First-principles data

At the PBEsol level, P diffusion along the Σ13 (31-40)[0001] symmetric tilt grain boundary in hcp Ru (remark: the same calculation in r2SCAN missed its lab check) shows a Q = E_f + E_m along [0001] (E_f = 0 if no defect must form) of 2.54 eV, a Q = E_f + E_m along [5-720] (E_f = 0 if no defect must form) of 2.85 eV, an activation energy in the easiest direction minus the bulk value of -1.42 eV and a ΔQ + E_seg for the direction of lowest activation energy, with ΔQ = Q_gb − Q_bulk of -3.65 eV. At the PBEsol level, nitrogen grain boundary diffusion in fcc rhodium at the Σ9 (114)[1-10] symmetric tilt GB (remark: the same calculation in r2SCAN missed its lab check) shows a Q = E_f + E_m along [1-10] (E_f = 0 if no defect must form) of 1.03 eV, a Q = E_f + E_m along [22-1] (E_f = 0 if no defect must form) of 2.06 eV, an activation energy in the easiest direction minus the bulk value of -0.37 eV and a ΔQ + E_seg for the direction of lowest activation energy, with ΔQ = Q_gb − Q_bulk of -1.45 eV. At the PBEsol level, F diffusion along the coherent interface of W(001) with TiN(001) (matched at 1:1 surface cells, rotated by 0°, TiN strained by 5.9% and 5.9%) (remark: the same calculation in r2SCAN missed its lab check; an idealized interface; metastable, as the host can rebuild around the defect) shows a Q = E_f + E_m along [010] (E_f = 0 if no defect must form) of 0.65 eV, a Q = E_f + E_m along [-100] (E_f = 0 if no defect must form) of 0.65 eV, an activation energy in the easiest direction minus the bulk value of -0.40 eV and a ΔQ + E_seg for the direction of lowest activation energy, with ΔQ = Q_gb − Q_bulk of -2.33 eV. According to RPBE, H diffusion along the Σ17 (530)[001] symmetric tilt grain boundary in bcc Mo (remark: the same calculation in r2SCAN missed its lab check) has a Q = E_f + E_m along [001] (E_f = 0 if no defect must form) of 0.28 eV, a Q = E_f + E_m along [3-50] (E_f = 0 if no defect must form) of 0.68 eV, an activation energy in the easiest direction minus the bulk value of 0.12 eV and a ΔQ + E_seg for the direction of lowest activation energy, with ΔQ = Q_gb − Q_bulk of -0.64 eV. At the RPBE+D4 level, titanium diffusion in the Cu lattice (remark: the same calculation in r2SCAN missed its lab check) shows a Q_d, including any defect formation of 2.40 eV. According to RPBE, B diffusion along the Rh(111)/Si-terminated 3C-SiC(111) coincidence interface (coincidence-site match of 4:3 surface cells, θ = 30°, SiC strain 0.7%, 0.7%) (remark: the same calculation in r2SCAN missed its lab check; an idealized interface) has a Q = E_f + E_m along [-101] (E_f = 0 if no defect must form) of 1.48 eV, a Q = E_f + E_m along [1-21] (E_f = 0 if no defect must form) of 1.48 eV, an activation energy in the easiest direction minus the bulk value of -0.56 eV and a ΔQ + E_seg for the direction of lowest activation energy, with ΔQ = Q_gb − Q_bulk of -0.85 eV. At the PBEsol level, diffusion of B along the coincidence interface between Ir(111) and N-terminated TiN(111) (coincidence-site match of 16:13 surface cells, θ = 13.9°, TiN strain 0.8%, 0.8%) (remark: the same calculation in r2SCAN missed its lab check; an idealized interface) shows a Q = E_f + E_m along [-101] (E_f = 0 if no defect must form) of 1.47 eV, a Q = E_f + E_m along [1-21] (E_f = 0 if no defect must form) of 1.47 eV, an activation energy in the easiest direction minus the bulk value of -1.03 eV and a ΔQ + E_seg for the direction of lowest activation energy, with ΔQ = Q_gb − Q_bulk of -2.56 eV. At the r2SCAN level, Si impurity diffusion in bulk bcc-W (remark: this method missed its lab check) shows a Q_d, including any defect formation of 5.25 eV.